Calculated properties

Crystal & System & Theory & Result \\
\hline
polar orthorhombic (Pca21) ZrO2 with Sr on 3.12% of the cation sites and compensating vacancies on 1.56% of the O sites & (001) film at -3% biaxial strain, one quasi-random Zr31SrO63 cell & r2SCAN+rVV10 & effective coordination number of Sr 6.2; mean bond length of Sr 2.425 Å; effective coordination number of Zr 6.7; mean bond length of Zr 2.120 Å; effective coordination number of O 3.4; mean bond length of O 2.120 Å \\
polar orthorhombic HfO2 (space group 29) with cation-site Sr at 3.12% and compensating O vacancies on 1.56% of the O sublattice & (001)-oriented film at +3% biaxial strain, single Hf31SrO63 special quasirandom structure & r2SCAN+rVV10 & effective coordination number of Sr 6.4; mean bond length of Sr 2.471 Å; effective coordination number of Hf 6.3; mean bond length of Hf 2.137 Å; effective coordination number of O 3.2; mean bond length of O 2.141 Å \\